With r2SCAN with half a core hole, we obtain for an O atom (of a hydroxyl; neighbours Zn at 2.04 Å (which has 5 O), Ga at 2.17 Å (6 O), In at 2.32 Å (6 O); H at 0.986 Å; 0.99 Å from the defect) at interstitial H (charge +1; as a hydroxyl; nearest metals Zn at 2.2 Å, In at 2.6 Å, Ga at 2.7 Å, In at 2.8 Å and Ga at 2.9 Å) in amorphous InGaZnO4 (1 eV broadening, energy scale calibrated to ZnO's measured peak) (remark: not checked against measurements; a learned potential made the glass) an O K-edge σ_abs at peak 1 of 2 of 0.96 Mb and an O K-edge absorption cross section at the 2nd of 2 peaks of 1.68 Mb. Calculations on an O atom (of a hydroxyl; neighbours Ga at 1.89 Å (which has 4 O), Zn at 2.04 Å (5 O); H at 1.005 Å; 1.0 Å from the defect) at interstitial H (charge +1; as a hydroxyl; nearest metals Zn at 2.3 Å, Ga at 2.4 Å, Zn at 2.9 Å, Zn at 3.0 Å and In at 3.0 Å) in amorphous oxide with a metal composition of In:Ga:Zn = 2:1:1 (1 eV broadening, energy scale calibrated to ZnO's measured peak) with r2SCAN with a full core hole (remark: not checked against measurements; a learned potential made the glass; the structure isn't a minimum in HSE06) yield an O K-edge σ_abs at peak 1 of 4 of 0.88 Mb, an O K-edge absorption cross section at the 2nd of 4 peaks of 1.10 Mb, a maximum cross-section of the 3rd of 4 peaks in the O K-edge absorption spectrum of 1.09 Mb and an O K-edge XAS intensity at the top of peak 4 of 4 (as a cross section) of 0.34 Mb. With r2SCAN with a full core hole, we obtain for an O atom (neighbours Ga at 1.80 Å (which has 4 O), In at 2.15 Å (6 O), In at 2.19 Å (6 O)) in amorphous oxide with a metal composition of In:Ga:Zn = 5:1:3 (defect-free, quenched sample 1, 1 eV broadening, energy scale calibrated to ZnO's measured peak) (remark: not checked against measurements; a learned potential made the glass) an O K-edge σ_abs at peak 1 of 2 of 1.32 Mb and an O K-edge absorption cross section at the 2nd of 2 peaks of 0.73 Mb. Calculations on the mean spectrum of 8 random O atoms in amorphous In-Ga-Zn oxide (In:Ga:Zn = 4:2:3) (defect-free, quenched sample 2, 1 eV broadening, energy scale calibrated to ZnO's measured peak) with r2SCAN with a full core hole (remark: not checked against measurements; a learned potential made the glass) yield an O K-edge XAS cross section at the maximum of the sole peak of 0.81 Mb.